DFT results

formula; space group; system; theory; result
Ru2Si (ruthenium silicide); C2/m; (001)-oriented surface, 16.2 Å film; HSE; density of states within about 0.2 eV of the Fermi energy 0.424 states/eV per atom
MnNi5 intermetallic; Cmmm; (100)-oriented surface, 3.5 Å film; GGA-PBEsol; "density of states within about 0.2 eV of the Fermi energy 1.525 states/eV per atom; spin polarisation in the vicinity of the Fermi level -68.96 %; max. atomic spin moment m_s 3.756 Bohr magnetons"
Mg2Y3Au3Zn intermetallic; Amm2; (010)-oriented surface, 13.0 Å film; r2SCAN+SOC; density of states within about 0.2 eV of the Fermi energy 0.765 states/eV per atom
RuB (ruthenium boride); Immm; (010)-oriented surface, 7.4 Å film; r²SCAN; density of states within about 0.2 eV of the Fermi energy 0.559 states/eV per atom
alpha-ZrSi(110); -; 6.6 Å film; HSE03; density of states within about 0.2 eV of the Fermi energy 0.334 states/eV per atom
WPd4Au intermetallic; Pmmm; (110)-oriented surface, 6.8 Å film; MS-PBEl; density of states within about 0.2 eV of the Fermi energy 0.570 states/eV per atom
SnSbTe3; P21/m; free-standing 2D crystal, 2 layers; optPBE-vdW; density of states within about 0.2 eV of the Fermi energy 0.517 states/eV per atom
ScTi2Ga4; I4/mmm; (101) surface, 12.5 Å film; DFT-LDA; density of states within about 0.2 eV of the Fermi energy 0.957 states/eV per atom
BaCuMnSe3 (barium copper manganese selenide); Cmcm; (110)-oriented surface, 11.4 Å film; HSE; "density of states within about 0.2 eV of the Fermi energy 0.175 states/eV per atom; spin polarisation in the vicinity of the Fermi level 99.41 %; max. atomic spin moment m_s 4.463 Bohr magnetons"
Sc2ZrO (scandium zirconium oxide); P63/mmc; (10-10)-oriented surface, 8.2 Å film; r²SCAN; density of states within about 0.2 eV of the Fermi energy 1.095 states/eV per atom
Co3Pt4Ni intermetallic; I4/mmm; (100)-oriented surface, 9.4 Å film; r²SCAN; "density of states within about 0.2 eV of the Fermi energy 0.792 states/eV per atom; spin polarisation in the vicinity of the Fermi level -55.19 %; max. atomic spin moment m_s 2.264 Bohr magnetons"
LaYBi2 intermetallic; R-3m; (11-20)-oriented surface, 11.3 Å film; DFT-LDA; density of states within about 0.2 eV of the Fermi energy 0.405 states/eV per atom
Rh2PdSn intermetallic; I4/mmm; (100)-oriented surface, 8.1 Å film; r2SCAN+rVV10; density of states within about 0.2 eV of the Fermi energy 1.140 states/eV per atom
Ag5SnSe6 (silver tin selenide); C2/m; (010)-oriented surface, 17.3 Å film; GGA-PBEsol; density of states within about 0.2 eV of the Fermi energy 0.471 states/eV per atom
MnAlSi (manganese aluminum silicide); P4/nmm; -; GGA-PBEsol; "density of states within about 0.2 eV of the Fermi energy 0.527 states/eV per atom; spin polarisation in the vicinity of the Fermi level -56.44 %; Voigt–Reuss–Hill shear modulus 70.66 GPa; isotropic Young's modulus in the Voigt–Reuss–Hill (VRH) scheme 183.4 GPa; elastic stiffness constant C11 221.3 GPa; elastic stiffness constant C12 123.2 GPa"
Fe3Al intermetallic; I4/mmm; (100)-oriented surface, 10.0 Å film; r²SCAN; "density of states within about 0.2 eV of the Fermi energy 0.655 states/eV per atom; spin polarisation in the vicinity of the Fermi level -36.77 %; max. atomic spin moment m_s 2.908 Bohr magnetons"